Compound & Space group & System & Method & Remark & Result \\
\hline
D022 ZrAl3 & - & neutral aluminum-on-zirconium antisite (Al(Zr)), 36-atom supercell & DFT-LDA & - & density of states N(E) averaged over approximately EF ± 0.4 eV 0.344 states/eV per atom \\
Ir6Pt & Immm & cobalt incorporated on the platinum sublattice (Co(Pt)), doped with 25% cobalt & DFT (PBEsol) & - & density of states N(E) averaged over approximately EF ± 0.4 eV 1.018 states/eV per atom; degree of spin polarisation around EF -0.97 %; highest spin moment of any atom 1.392 Bohr magnetons \\
Hf2TiMoSi4 & Pm & - & DFT (PBE) & - & unit cell dimension a 5.100 Å; b lattice parameter 3.734 Å; c-axis length 6.672 Å \\
Mg3Zn2O5 & I4/mmm & (110) surface, 4.2 Å film & MACE-MPA-0+D3(BJ) (machine-learned potential) & - & surface energy γ 1.09 J m-2 \\
Sr2ZrTiO6 & P4/mmm & - & DFT-LDA & - & theoretical density 5.404 g cm⁻³; nearest-neighbor distance averaged over all atoms 2.122 Å; unit cell dimension a 5.612 Å; c-axis length 4.003 Å; mean separation ⟨d⟩ between strontium and its 12 closest neighbors 2.815 Å \\
GaSb & - & neutral gallium-on-antimony antisite (Ga(Sb)), 32-atom supercell, Ga-rich conditions & SevenNet-0+D3(BJ) (machine-learned potential) & - & defect formation enthalpy ΔHf 0.49 eV \\
TiSiO4 & P321 & N substituting for O (next to 1 Si and 1 Ti), 4.17% N & PBE0 & - & calculated energy gap between occupied and unoccupied states 2.638 eV; total magnetic moment per cell 1 Bohr magnetons; highest spin moment of any atom 0.587 Bohr magnetons \\
PdRu3 (1 1 1) surface & Pm-3m & 17.5 Å thick layer & DFT (PBEsol) & - & density of states N(E) averaged over approximately EF ± 0.2 eV 1.233 states/eV per atom \\
AlN & F-43m & neutral H interstitial, 32-atom cell & hybrid DFT (HSE06) & doubtful & total magnetic moment per cell 0.000 Bohr magnetons; highest spin moment of any atom 0.000 Bohr magnetons \\
K2TiF6 (10-10) surface & P-3m1 & 15.1 Å thick layer & PET-MAD-S 1.6 (machine-learned potential) & - & surface energy γ 0.28 J m-2 \\
HfPt2Se6 & C2/m & sheet, 1-layer slab & DFT (PBE) & - & ionization potential (IP) 5.25 eV \\
WMoTe4 & P-3m1 & - & rev-vdW-DF2 & - & unit cell dimension a 3.535 Å; c-axis length 28.17 Å \\